DFT results

fully dehydroxylated α-quartz SiO₂(0001) surface terminated by siloxane bridges, reaction SiH2(NEt2)2 → SiH2(NEt2)* + NEt2* (dissociative adsorption), 1.44 nm² cell / HSE06-D3(BJ)//r2SCAN+rVV10 with a ωB97M-V cluster correction (remark: r2SCAN+rVV10 missed its lab check on barriers; may be largely strain; the saddle may be that of another motion) / reaction barrier with respect to the adsorbed initial state: 3.61 eV / barrier height measured from the separated reactants: 2.92 eV / effective barrier (largest climb from any state to a later one along the reaction path): 3.61 eV
β-Si₃N₄(0001) with NH₂ and NH coverages of 6.0 and 6.0 nm⁻², etch step (*N)2(*NH)Hf(NH2) + HCl(g) → (*N)2(*NH)HfCl + NH3(g) (HCl replacing NH2; Hf in place of the reacting Si atom; the site also has a dative bond to *NH), 1.50 nm² cell / r2SCAN+rVV10 (remark: this method missed its lab check on barriers; a barrierless path may exist; a higher saddle may lie on the way; the saddle covers only a later part of the step; the saddle may be that of another motion) / activation energy relative to the start of the reaction path: 0.37 eV / energy of the transition state with respect to the infinitely separated reactants: -1.61 eV / overall activation barrier including desorption (largest uphill energy difference from any state to a later one): 0.53 eV
Si(110), with one H on each top Si atom, etch step (*Si)Si(OH)3 + HF(g) → *SiH + SiF(OH)3(g) (HF breaking the last Si-Si back bond; once the site has reacted with 2 H2O), 1.25 nm² cell / RPBE//r2SCAN+rVV10 (remark: r2SCAN+rVV10 missed its lab check on barriers) / activation energy E_a with respect to the adsorbed reactant state: 1.52 eV / energy of the transition state with respect to the infinitely separated reactants: 1.30 eV
clean (110) facet of GaAs, etch step SOCl2(g) → Cl (on 1 Ga) + SOCl (on 1 As) (SOCl2 breaking its S-Cl bond), 1.35 nm² cell / r2SCAN+rVV10 (remark: not checked against measurements; a lower path may exist) / activation energy E_a with respect to the adsorbed reactant state: 0.10 eV / energy of the transition state with respect to the infinitely separated reactants: -0.53 eV / E_a (reverse): 1.18 eV / effective barrier (largest energy rise from an earlier to a later state along the pathway): 0.10 eV
Ge(100)-(2×1), with one H on each dimer atom, etch step (*Ge)2(*GeH)Ge(OH) + HF(g) → (*Ge)2GeF(OH) + *GeH2 (HF breaking the Ge-Ge dimer bond), 1.28 nm² cell / rev-vdW-DF2//r2SCAN+rVV10 (remark: r2SCAN+rVV10 missed its lab check on barriers) / activation energy E_a with respect to the adsorbed reactant state: 1.38 eV / energy of the transition state with respect to the infinitely separated reactants: 0.74 eV / E_a (reverse): 1.29 eV
Ta₂O₅ (amorphous), reaction Ta-O + H2S → Ta-SH + H-O of one molecule with one Ta-O bond, at one 1.94 Å bond picked for a low product, with the attacked Ta bonded to 6 O, and the leaving O to 2 Ta at an angle of 133° to the bond / rev-vdW-DF2 on r2SCAN+rVV10 geometries (remark: barely checked against measurements; a learned potential made the glass; other bonds change too; probably about 0.2 eV too low, to judge by coupled cluster on molecules; the search is unsure in glasses with a metal; includes the molecule's move from another atom, where it may react more easily; the attacked bond doesn't fully break; a higher saddle may lie on the way) / barrier height from the molecule's lowest-energy configuration adjacent to the bond: 3.30 eV
dimerized Si₀.₅Ge₀.₅(100)-(2×1) with all dimer atoms singly capped by hydrogen, etch step (*Ge)2(*SiH)Ge• + HBr(g) → (*Ge)2(*SiH)GeBr + H(g) (the dangling bond taking Br from HBr), 1.22 nm² cell / rev-vdW-DF2//r2SCAN+rVV10 (remark: r2SCAN+rVV10 missed its lab check on barriers; a lower path may exist; no saddle was found; one random arrangement of the alloy; semilocal DFT tends to lower or remove radicals' barriers) / activation energy E_a with respect to the adsorbed reactant state: 1.01 eV
otherwise H-terminated Ge(001)-(2×1), reaction AsH2C(CH3)3(g) → AsHC(CH3)3* + H* (dissociative adsorption; AsHC(CH3)3 goes to the Ge atom and H to the Sn atom) at the two atoms of one dimer (bare Ge and bare Sn), 2.56 nm² cell / RPBE//r2SCAN+rVV10 (remark: r2SCAN+rVV10 missed its lab check on barriers) / energy barrier measured from the adsorbed state: 0.78 eV / E_TS − E(separated reactants): 0.52 eV / energy barrier of the reverse step: 0.92 eV